DFT results

| compound | symmetry | method | remark | result |
|---|---|---|---|---|
| B-type thulium oxide | - | r2SCAN shifted to the HSE06 gap | 4f levels left out | photon energy hν at the 1 per micron onset of direct absorption 6.00 eV; calculated onset–gap separation (E_onset − E_gap) 0.23 eV; photon energy hν at the 10 per micron onset of direct absorption 6.61 eV; coefficient of direct absorption for 589 nm light 0.00 per μm; ideal PCE at 0.5 μm absorber thickness (direct transitions only) 0.0 % |
| Ga₂Co₂CaB | P4/mmm | r2SCAN | - | ε2^inter(0.5 eV) 36; ε2^inter(0.75 eV) 35; ε2^inter(1 eV) 35; ε2^inter(1.25 eV) 19; ε2^inter(1.5 eV) 14; ε2^inter(2 eV) 11 |
| TlRb₃O₃ | P2₁/c | HSE06 | - | calculated band gap 2.84 eV |
| Sn₂Ga₂Ag₅ | P1̄ | r2SCAN | - | Ag 4d electron count per atom (filled states) 9.8; occupied Ag 4d band centre relative to EF -5.26 eV; Ga 4s electron count per atom (filled states) 1.4; occupied Ga 4s band centre relative to EF -6.45 eV; Ga 4p electron count per atom (filled states) 2.4; occupied Ga 4p band centre relative to EF -3.67 eV |
| LaAgLi₂I₆ | R3 | r2SCAN+rVV10 | - | energy above the convex hull 43 meV per atom; cohesive energy of the solid 3.20 eV atom⁻¹; mass per unit volume 4.94 g/cm^3; SOC-corrected formation energy -1.251 eV atom⁻¹ |
| Cu₃Mg₄ | P6/mmm | r2SCAN | - | DOS at EF 0.34 per eV per atom |
| H₂Cl₄ | Cm | r2SCAN with spin–orbit coupling | - | spin-splitting energy ΔE (VB) 0.00 meV; spin splitting of the conduction band 0.00 meV |
| SnK₂As₂S₆ | P3̄ | r2SCAN+rVV10 | - | conduction-band effective mass parallel to the ab plane 0.42 m_e; c-axis electron effective mass 1.1 m_e |
| C₁₉H₆F₆O₆ | P2₁ | r2SCAN+rVV10 | - | C 2p electron count per atom (filled states) 2.5; occupied C 2p band centre relative to the VBM -4.82 eV; H 1s electron count per atom (filled states) 0.7; occupied H 1s band centre relative to the VBM -5.12 eV; O 2p electron count per atom (filled states) 4.5; occupied O 2p band centre relative to the VBM -3.27 eV |
| Ag3Se2 | C2/m | r2SCAN | - | ε2^inter(3 eV) 9.8; ε2^inter(5 eV) 5.1 |
| Sn₂In₇Ca₂ | C2/m | r2SCAN | - | second-order elastic constant C46 2.4 GPa |
| Ir₂Ni₈Cr | C2/m | r2SCAN | - | spontaneous magnetization 0.17 T; spin polarization of the density of states at the Fermi level -53 % |